First-principles data

[r2SCAN with HSE06 band edges] Cd5OS4 in No. 119, interstitial S: (2+/1+) CTL above the VBM = 0.34 eV, (2+/1+) CTL below the CBM = 1.40 eV, (1+/0) CTL above the VBM = 1.01 eV, (1+/0) CTL below the CBM = 0.73 eV